{"formula": "rhombohedral I3 P1", "sg": "R-3, rhombohedral", "xc": "r2SCAN+rVV10", "remark": "doubtful: it includes the strain energy of another functional's geometry", "formation enthalpy [eV atom⁻¹]": -0.35, "observed": "I3 P1 (hexagonal, P63): formation enthalpy -10.9 kcal/mol (298 K)"}
{"formula": "orthorhombic Nb1 S8 W3", "sg": "Pmm2, orthorhombic", "xc": "rev-vdW-DF2", "formation enthalpy [eV atom⁻¹]": -1.02}
{"formula": "rhombohedral Ba1 I3 K1", "sg": "R-3, rhombohedral", "xc": "PBE", "formation enthalpy [eV atom⁻¹]": -1.81}
{"formula": "tetragonal Nb1 O4 V1", "sg": "P-4m2, tetragonal", "xc": "r2SCAN", "remark": "doubtful: it includes the strain energy of another functional's geometry", "formation enthalpy [eV atom⁻¹]": -2.64}
{"formula": "InYAl2N4", "sg": "P-42m", "xc": "PBEsol", "formation enthalpy [eV atom⁻¹]": -0.98}
{"formula": "orthorhombic Eu2 Sb1 Zn5", "sg": "Cmcm, orthorhombic", "xc": "PBE+U", "formation enthalpy [eV atom⁻¹]": -0.41}
{"formula": "trigonal Cr2 K3 Li1 O8", "sg": "P-3m1, trigonal", "xc": "r2SCAN", "remark": "doubtful: it includes the strain energy of another functional's geometry", "formation enthalpy [eV atom⁻¹]": -2.12}
{"formula": "PbZnSe2", "sg": "R3m", "xc": "PBEsol", "formation enthalpy [eV atom⁻¹]": -0.42}
{"formula": "tetragonal Nb1 P8 Ta1", "sg": "P4/mmm, tetragonal", "xc": "LDA", "remark": "doubtful: it includes the strain energy of another functional's geometry", "formation enthalpy [eV atom⁻¹]": -0.32}
{"formula": "Ba2ScNbO6", "sg": "P4/mmm", "xc": "r2SCAN+rVV10", "remark": "doubtful: it includes the strain energy of another functional's geometry", "formation enthalpy [eV atom⁻¹]": -3.42}
{"formula": "hexagonal O3 Pd1 S1 Sc2", "sg": "P-6m2, hexagonal", "xc": "PBEsol", "formation enthalpy [eV atom⁻¹]": -2.05}
{"formula": "orthorhombic Ga1 In1 Se2", "sg": "I222, orthorhombic", "xc": "LDA", "formation enthalpy [eV atom⁻¹]": -0.43}
{"formula": "orthorhombic Cd3 Se1 Te2", "sg": "Imm2, orthorhombic", "xc": "SevenNet-0 (machine-learned potential)", "formation enthalpy [eV atom⁻¹]": -0.53}
{"formula": "orthorhombic As2 Co2 O7 Rb2", "sg": "Imm2, orthorhombic", "xc": "PBE+U", "formation enthalpy [eV atom⁻¹]": -1.64}
{"formula": "cubic Ba2 Ga1 O6 Ta1", "sg": "Fm-3m, cubic", "xc": "WC", "remark": "doubtful: it includes the strain energy of another functional's geometry", "formation enthalpy [eV atom⁻¹]": -2.81}
{"formula": "hexagonal As3 B2 In1", "sg": "P-6m2, hexagonal", "xc": "LDA", "remark": "doubtful: it includes the strain energy of another functional's geometry", "formation enthalpy [eV atom⁻¹]": 0.40}
{"formula": "trigonal B3 Ga1 N2 Sb2", "sg": "P3m1, trigonal", "xc": "r2SCAN+rVV10", "remark": "doubtful: it includes the strain energy of another functional's geometry", "formation enthalpy [eV atom⁻¹]": 0.32}
{"formula": "monoclinic Co6 Nb3 Ni1 W3", "sg": "Cm, monoclinic", "xc": "PET-OMat-S (machine-learned potential)", "formation enthalpy [eV atom⁻¹]": -0.12}
{"formula": "cubic Cu1 Se1", "sg": "Fm-3m, cubic", "xc": "PBE+D3(BJ)", "formation enthalpy [eV atom⁻¹]": -0.07, "observed": "Cu1 Se1 (P63/mmc): formation enthalpy -39.5 kJ/mol (298 K)"}
{"formula": "trigonal Al3 Ga1 N4", "sg": "P3m1, trigonal", "xc": "LDA", "formation enthalpy [eV atom⁻¹]": -1.44}
{"formula": "cubic O6 Pb2 Sn1 Zr1", "sg": "Fm-3m, cubic", "xc": "PBE", "formation enthalpy [eV atom⁻¹]": -1.87}
{"formula": "trigonal Cd4 Hg2 S3 Se3", "sg": "P-3m1, trigonal", "xc": "r2SCAN", "formation enthalpy [eV atom⁻¹]": -0.45}
{"formula": "YNiCu", "sg": "Imma", "xc": "MACE-MPA-0 (machine-learned potential)", "formation enthalpy [eV atom⁻¹]": -0.28}
{"formula": "rhombohedral Co1 Ru1 Si4", "sg": "R-3m, rhombohedral", "xc": "SevenNet-l3i5 (machine-learned potential)", "formation enthalpy [eV atom⁻¹]": -0.43}